Simulation summary

formula  space group  system  theory  remark  energy of substitution [eV]
ordered In0.5Ga0.5P0.5Sb0.5  P3m1, trigonal  Pb on the In site (Pb_In), 1/9 substitution  SevenNet-0 (machine-learned potential)  -  0.70
ordered Hf0.5Zr0.5S2  P2/m, monoclinic  As on the S site (As_S) (next to 1 Hf and 2 Zr), biaxial strain: +2%, strain plane: (100) ({0001} in the hexagonal basis), doping level: 1 in 16  vdW-DF-cx  doubtful: it includes the strain energy of another functional's geometry  2.74
zinc-blende ZnS  F-43m  As substituting for S, 1 in 16  MS2  doubtful: it includes the strain energy of another functional's geometry  2.75
SiGe7  Amm2  Al substituting for Ge (site 4 of 5), 1 in 28  PET-OMat-S (machine-learned potential)  -  0.20
ordered In0.75Ga0.25P0.125As0.875  Pm, monoclinic  Zn on the Ga site (Zn_Ga) (next to 3 As and 1 P), 1/4 substitution  DFT-LDA  doubtful: it includes the strain energy of another functional's geometry  0.69
HfSSe  P-6m2, hexagonal  Cl on the Se site (Cl_Se), 1/8 substitution  r2SCAN+D3(BJ)  -  -0.92
HfWO4  P4/mmm, tetragonal  La on the Hf site (La_Hf), 1/4 substitution  DFT-LDA  doubtful: it includes the strain energy of another functional's geometry  0.06
Co2ZrSi2  I4/mmm, tetragonal  Al on the Si site (Al_Si), 1/10 substitution  PET-MAD-S 1.6 (machine-learned potential)  -  1.11
ordered Sn0.5Si1.5GeC  P3m1, trigonal  In on the Sn site (In_Sn), 1/4 substitution  r2SCAN+SOC  doubtful: it includes the strain energy of another functional's geometry  -0.51
ordered KMg0.5Zn0.5F3  I4/mmm, tetragonal  Na on the K site (Na_K), 1/6 substitution  DFT (PBE)  -  0.54
Mg3Pt2Al  Fd-3m, cubic  Cu on the Pt site (Cu_Pt), 1/8 substitution  DFT (PBEsol)  -  1.78
orthorhombic ZrRuP  -  As on the P site (As_P), 1/8 substitution  PET-MAD-S 1.6 (machine-learned potential)  -  0.79
LaYO3  P-3m1  Cl substituting for O (next to 4 Y), 1 in 18  MACE-MPA-0 (machine-learned potential)  -  3.50
ordered Ge0.75Si0.25  P-4m2, tetragonal  Al on the Ge site (Al_Ge) (next to 4 Ge), 1/24 substitution  PET-MAD-S 1.6 (machine-learned potential)  -  0.01
PtPdSi2  P21/m, monoclinic  Cd on the Pd site (Cd_Pd), 1 in every 8, with -3% equibiaxial strain parallel to (010) in the ordered crystal's frame  r2SCAN meta-GGA  doubtful: it includes the strain energy of another functional's geometry  3.08
Hf2S  P63/mmc, hexagonal  Ta on the Hf site (Ta_Hf), 1/16 substitution  PET-MAD-S 1.6 (machine-learned potential)  -  0.90